r²SCAN+rVV10 run on amorphous Sb–Te (29 at.% Sb and 71 at.% Te) (remark: a learned potential made the glass; this method failed its lab check; its conductivities tend to be low) finished: thermal conductivity (Allen-Feldman, 600 K) = 0.157 W/mK
r²SCAN+D3 run on amorphous Si18Sb16Te52.1Se13.9 (remark: a learned potential made the glass) finished: formation energy = -0.061 eV atom⁻¹